| compound | case | theory | remark | shortest Si_ads–Cu_surf bond distance [Å] | largest change in Si-F bond length on adsorption [Å] |
|---|---|---|---|---|---|
| SiF2 adsorbed on bare Cu(111) | coverage 1.14 per nm², intact | r2SCAN+rVV10 | a lower site may have been missed | 2.27 | -0.006 |